DFT (HSE06) gives triclinic Ag3MnNO3F6 in P1 (start: HSE06) a HSE06 generalized Kohn–Sham gap underlying the G₀W₀ calculation of 3.11 eV.
DFT (HSE06) predicts that rhombohedral MoFeO3 in R-3 (start: HSE06) has a HSE06 generalized Kohn–Sham gap underlying the G₀W₀ calculation of 1.19 eV.
DFT (HSE06) gives rhombohedral MoInO3 in R3c (start: HSE06) a HSE06 generalized Kohn–Sham gap underlying the G₀W₀ calculation of 1.37 eV.